Calculated properties

With LDA (VWN), we obtain for ordered Ca3Sn0.5Ge0.5O (Fm-3m, No. 225) (remark: doubtful: it includes the strain energy of another functional's geometry) a mixing energy relative to Ca3SnO and Ca3GeO in the Pm-3m structure of 4.768 meV/atom.
Measurements on Bi2Se3 (R-3m) find a formation enthalpy of -145.5 kJ/mol, or -0.3016 eV/atom (298.15 K, selected average of experimental determinations). With PBE+D4, we obtain for paraguanajuatite (bismuth(III) selenide) a ΔE_f of -0.4 eV/atom.
With DFT (PBE), we obtain for LaYCl6 (P-6, No. 174) a V/N of 26 Å^3/atom.
As measured, Sb2Te3 (tetradymite, R-3m) has a band gap of 0.3 eV (298 K). With vdW-DF, we obtain for Sb2Te3 (antimony(III) telluride) (Pnma, No. 62) (remark: doubtful) a calculated VBM–CBM gap of 0.4 eV.
With DFT (PBE), we obtain for the (100) ordered Si2.5Ge1.5C surface (I-4m2, No. 119) (slab thickness = 7.1 Å) a work function of 4.6 eV.
With SevenNet-l3i5 (machine-learned potential), we obtain for Fe2CoCu (Pmmm, No. 47) (remark: without LO-TO splitting) a highest optical phonon frequency at Γ of 257 1/cm.
Calculations on neutral N in an interstitial position in LiTi3Se6 (P-3m1, No. 164) (30-atom supercell) with r²SCAN+rVV10 (remark: doubtful) yield an electronic DOS in a window of about ±0.4 eV centered on the Fermi energy of 0.290 states/eV per atom.
Calculations on a (11-20) slab of ThPb (thickness ~9 Å, Ge replacing the outermost Pb atoms) with r2SCAN meta-GGA yield a work function of 3.0 eV.
With DFT-LDA, we obtain for a neutral C self-interstitial in Sn2Si4C5Ge (Cm, No. 8) (36-atom supercell) an electronic DOS in a window of about ±0.4 eV centered on the Fermi energy of 0.117 states/eV per atom.
With DFT (PBEsol), we obtain for the (001) surface of GeSiO4 (P-421m) (16.7 Å film) an average nearest-neighbor distance ⟨d_NN⟩ of 1.804 Å, a separation of the film's two opposite outermost atomic planes of 15.58 Å and a separation of the closest pair of atoms of 1.753 Å.
Calculations on a neutral As vacancy (site 4 of 5) in In4Al2As5Sb (Cm, No. 8) (36-atom supercell, elemental reference states) with revPBE (remark: doubtful: it includes the strain energy of another functional's geometry) yield an E_f of 2.1 eV.
With DFT (PBEsol), we obtain for the (10-10) hcp strontium surface (slab thickness = 10.9 Å) an average nearest-neighbor distance ⟨d_NN⟩ of 4.125 Å, a separation of the film's two opposite outermost atomic planes of 8.398 Å and a separation of the closest pair of atoms of 4.110 Å.
With PET-OMat-S (machine-learned potential), we obtain for the (11-20) PdTeSe surface (P3m1, No. 156) (slab thickness = 3.9 Å) a surface energy of 0.4 J/m^2.
With r2SCAN meta-GGA, we obtain for a (010) slab of TiGe2 (titanium digermanide) (thickness ~11 Å, Si replacing the outermost Ge atoms) a work function of 4.7 eV.
With DFT (PBEsol), we obtain for the (100) RuAsN surface (Pmn21, No. 31) (slab thickness = 5.7 Å) a surface energy of 1.5 J/m^2.
With DFT-LDA, we obtain for a 2D sheet of ordered InSe0.5S0.5 (R3m, No. 160) (2-layer slab) (remark: doubtful) an electron affinity χ of 5.2 eV.
With DFT (PBE), we obtain for YSc2N3 (Pmmm) a ΔE_f of -1.8 eV/atom.
With GLLB-SC, we obtain for ordered Hf0.25Zr0.25Ti0.5O2 (Imm2, No. 44) an average electron effective mass of 1.64 m_0.
Calculations on NbMoB4 (P6/mmm, No. 191) with r2SCAN meta-GGA yield an electronic DOS in a window of about ±0.4 eV centered on the Fermi energy of 0.359 states/eV per atom.
Calculations on the (11-20) ordered AlP0.5As0.25Sb0.25 surface (R3m, No. 160) (slab thickness = 4.1 Å) with HSE06 hybrid DFT yield a calculated smallest direct gap of 2.645 eV.
With DFT-LDA, we obtain for PbCaTiRuO6 (I-4, No. 82) a net spin moment of 0.0 Bohr magnetons per atom.
With r2SCAN meta-GGA, we obtain for the (001) MnFe6 surface (C2/m, No. 12) (slab thickness = 11.3 Å) (remark: doubtful) a work function of 4.2 eV.
Calculations on a neutral N vacancy (next to 6 Hf) in Hf2Zr2CN3 (P-6m2, No. 187) (32-atom supercell, elemental reference states) with PET-OMAD-S (machine-learned potential) yield an E_f of 4.1 eV.
With PET-OMAD-S (machine-learned potential), we obtain for Sn2SiGe3 (Imm2) a V/N of 26 Å^3/atom.